DFT results

[r²SCAN+rVV10] CdSe2O5 (C2/c): density = 4.96 g/cm³, energy above competing phases = -1 meV/atom, cohesive energy = 3.61 eV/atom
[LDA] LaRu3B2 (P6/mmm): density = 9.84 g/cm³, energy above competing phases = 0 meV/atom, states at Fermi level = 0.60 per eV per atom
[r²SCAN] tetragonal Ga2Co3Fe (No. 123): density = 8.86 g/cm³, energy above competing phases = 25 meV/atom, cohesive energy = 4.28 eV/atom, states at Fermi level = 0.33 per eV per atom
[r²SCAN] monoclinic Tl2O3 (thallium(III) oxide) (No. 11): density = 11.03 g/cm³, cohesive energy = 3.23 eV/atom, states at Fermi level = 0.087 per eV per atom [experimental value: Tl2O3 (Ia-3): density 10.19 g/cm³ (288 to 298 K, black form), cohesive energy 3.12 eV per atom (heats of formation)]
[r²SCAN] orthorhombic Ir3Zr5Y2 (No. 36): density = 9.18 g/cm³, energy above competing phases = 38 meV/atom, cohesive energy = 6.50 eV/atom, states at Fermi level = 0.96 per eV per atom
[r²SCANh] monoclinic Ge23SiO48 (No. 5): density = 4.21 g/cm³, energy above competing phases = 56 meV/atom
[r²SCAN+rVV10] SrPb3S4 (R-3m): density = 6.54 g/cm³, energy above competing phases = 14 meV/atom, cohesive energy = 4.06 eV/atom
[r²SCAN+rVV10] monoclinic UCCl (No. 12): density = 7.93 g/cm³, energy above competing phases = -23 meV/atom, cohesive energy = 6.22 eV/atom, states at Fermi level = 0.07 per eV per atom
[r²SCAN] CaCeReH6 (F-43m): density = 6.22 g/cm³, energy above competing phases = -77 meV/atom, cohesive energy = 3.67 eV/atom
[r²SCAN] LaRh3Si2 (Imma): density = 8.49 g/cm³, energy above competing phases = -56 meV/atom, cohesive energy = 6.05 eV/atom, states at Fermi level = 0.16 per eV per atom
[r²SCAN+rVV10] orthorhombic SnIn2Te (No. 63): density = 6.87 g/cm³, energy above competing phases = 151 meV/atom, cohesive energy = 2.88 eV/atom, states at Fermi level = 0.36 per eV per atom
[r²SCAN] Ca3Bi2O (Pbam): density = 5.70 g/cm³, energy above competing phases = 118 meV/atom, cohesive energy = 3.86 eV/atom, states at Fermi level = 0.25 per eV per atom
[GGA-PBEsol] tetragonal MoTa4C4 (No. 87): density = 13.68 g/cm³, energy above competing phases = -8 meV/atom, states at Fermi level = 0.24 per eV per atom
[r²SCAN+rVV10] tetragonal MgCa4O5 (No. 79): density = 3.42 g/cm³, energy above competing phases = 67 meV/atom, cohesive energy = 5.65 eV/atom
[r²SCAN+rVV10] monoclinic SnCdAg2Se3S (No. 7): density = 5.57 g/cm³, energy above competing phases = 8 meV/atom, cohesive energy = 3.19 eV/atom
[r²SCAN0] triclinic Al7InY8O24 (No. 2): density = 5.60 g/cm³, energy above competing phases = 30 meV/atom